Task: estimate the PET-MAD-S 1.6 (machine-learned potential) result for Cu5Ge2 (R-3m) (-1.2% biaxial strain in the (0001) plane).
Answer: atomic volume 13.2 Å³/atom

Task: estimate the PBE result for NbVCN (Pmm2).
Answer: average DOS within approximately ±0.2 eV of the Fermi level 0.713 states/eV per atom and mean magnitude of the group velocity on the Fermi surface 2.725 10⁵ m/s